| Crystal | Symmetry | Functional | Result |
|---|---|---|---|
| triclinic Sn2PbGe3Te6 | P1 | r2SCAN meta-GGA | formation energy -0.17 eV/atom |
| CsGaTe2 | P-1 | HSE06 hybrid DFT | theoretical band gap 2.22 eV |